First-principles data

formula & symmetry & system & functional & result \\
\hline
CsCl-type OsSi & - & shear strain of +4.5% between the [110] and [001] directions & DFT (PBEsol) & mean distance to the closest neighbouring atom 2.491 Å; minimum distance from Si to its nearest neighbors 2.491 Å; longest Si bond length in the first coordination shell 2.599 Å \\
ZrPb$_3$S$_8$ & - & isolated sheet & DFT (PBE) & mean distance to the closest neighbouring atom 2.647 Å; separation of the outermost nuclei along the surface normal 3.138 Å; a 3.784 Å; lattice constant b 13.33 Å; average of the 6 shortest interatomic distances from the Pb site 2.701 Å \\
Au$_4$CuAgSn$_6$ & P3m1 & +1.5% uniaxial deformation along [0001], cell otherwise fixed & DFT (PBEsol) & mean distance to the closest neighbouring atom 2.767 Å; minimum distance from Au to its nearest neighbors 2.610 Å; longest Au bond length in the first coordination shell 2.867 Å \\
NaLiGa$_2$Se$_4$ & C222$_1$ & lattice parameters set to NaLiAl$_2$Se$_4$ values & DFT (PBEsol) & mean distance to the closest neighbouring atom 2.456 Å; average of the 4 shortest interatomic distances from the Ga site 2.406 Å \\
AlGaNP & Pm & shear strain of +2.25% between the [001] and [100] directions & DFT (PBE) & mean distance to the closest neighbouring atom 2.060 Å; minimum distance from Ga to its nearest neighbors 1.992 Å; longest Ga bond length in the first coordination shell 2.365 Å \\
Fe$_5$Pt$_2$Ni$_4$Ag & Pmm2 & shear strain of +1.5% between the [010] and [001] directions & DFT (PBEsol) & mean distance to the closest neighbouring atom 2.536 Å; minimum distance from Ni to its nearest neighbors 2.521 Å; longest Ni bond length in the first coordination shell 2.625 Å \\
MoReSe3S & - & sheet, +2.4% uniaxial strain along a shortest lattice vector, other dimensions held & DFT (PBEsol) & mean distance to the closest neighbouring atom 2.456 Å; separation of the outermost nuclei along the surface normal 3.546 Å; minimum distance from Se to its nearest neighbors 2.485 Å; longest Se bond length in the first coordination shell 2.568 Å \\
Mo2TaS5Se & - & sheet & DFT (PBE) & mean distance to the closest neighbouring atom 2.437 Å; separation of the outermost nuclei along the surface normal 3.296 Å; a 3.276 Å; lattice constant b 17.00 Å; average of the 6 shortest interatomic distances from the Ta site 2.461 Å \\